Simulation summary

We ran BEEF-vdW on tetragonal Ni<sub>5</sub>Au (P4/mmm) and found that its lowest optical phonon at the zone centre (negative if imaginary) is 70.78 cm⁻¹. We ran HSE06 on RbCsHg2As2 (P-3m1) and found that its bulk modulus is 27 GPa. We ran PBEsol on orthorhombic CaAuLi (Imm2) (at 4.5 GPa) and found that its volume is 20 Å³ per atom. When NaTlZnS2 (C2/m) is calculated with PET-OMAD-S+D3(BJ) (machine-learned potential) (remark: without LO-TO splitting), the top optical phonon is 289 cm⁻¹.